Computed values

## HgGaSeTe in P4/mmm
DFT (LDA) results
density of states within about 0.2 eV of the Fermi energy: 0.431 states/eV per atom
average v_F: 7.957 10⁵ m/s

## La2In in P63/mmc, +2% biaxial strain in the (0001) plane
DFT-PBEsol results
density of states within about 0.2 eV of the Fermi energy: 1.568 states/eV per atom
strain energy: 7.300 meV/atom
mean biaxial stress (tension positive): 1.865 GPa